At the DFT (PBEsol) level, SnMn3 (P6_3/mmc, hexagonal) ((0001)-plane biaxial strain: -0.8%) shows a strain perpendicular to the (0001) plane of 0.448 %. According to DFT (PBEsol), CdHgS2 (P3m1) (-0.75% biaxial strain in the (0001) plane) has a strain perpendicular to the (0001) plane of 0.709 %.